lutetium scandate (LuScO3) in No. 185
functional: r2SCAN meta-GGA
κL along the highest-κ direction at 300 K (r2SCAN, BTE): 9.50 W/m-K
r2SCAN gain in phonon thermal conductivity at 300 K with all elements monoisotopic: 0.47 %

SnAl2Te in No. 122
functional: r2SCAN+rVV10
κL along the highest-κ direction at 300 K (r2SCAN, BTE): 19.24 W/m-K
gain in phonon thermal conductivity at 300 K on removing isotope scattering (r2SCAN with a dispersion correction): 6.05 %

In2Sc4O9 in No. 165
functional: r2SCAN+rVV10
κL along the highest-κ direction at 300 K (r2SCAN, BTE): 10.70 W/m-K

monocalcium aluminate (CaAl2O4) in No. 11
functional: r2SCAN meta-GGA
κL along the highest-κ direction at 300 K (r2SCAN, BTE): 21.60 W/m-K